Computed values

Within HSE06 on r²SCAN geometries, an In atom (neighbours O at 2.09, 2.11, 2.16 and 2.34 Å; nearest metal Ga at 3.05 Å; 3.05 Å from the defect) with the most spin in its sphere at an O vacancy holding one H (charge 0; as H on metal; the missing O was bonded to 1 In, 1 Ga and 1 Zn; nearest metals Ga at 1.7 Å, Zn at 1.9 Å, Zn at 2.9 Å, In at 3.1 Å and In at 3.6 Å) in reduced-density amorphous InGaZnO4 (ρ = 5.24 g cm⁻³) (remark: not checked against measurements; a learned potential made the glass; it may ionize in a larger cell; this method's Ga and In couplings were 30 to 70% too small in two measured radicals; the isotropic part lacks core polarization) is found to have an isotropic ¹¹⁵In hyperfine coupling of 5091 MHz, a principal ¹¹⁵In hyperfine value (smallest in size) of 5021 MHz, a principal ¹¹⁵In hyperfine value (middle in size) of 5025 MHz and a principal ¹¹⁵In hyperfine value (largest in size) of 5226 MHz.